Computed values

SnGe4 (Cm), Sb substituting for Sn (site 1 of 2), 1 in 6 by DFT (PBE) (remark: doubtful) → unit cell dimension c 17.35 Å
Au4Br3Cl (Imm2, No. 44) by DFT (PBEsol) → mean clamped-ion dielectric constant 5.742, n∞ (orientational average) 2.396
tungsten mononitride (P63/mmc, No. 194), point defect V_{W}⁰ (site 2 of 2), tungsten-rich, 32 atoms/cell by DFT (PBEsol) → defect formation energy -1.2 eV
SeTeW (R3m, No. 160), isolated sheet, 3L by PBE+D3(BJ) (remark: doubtful) → IP 5.2 eV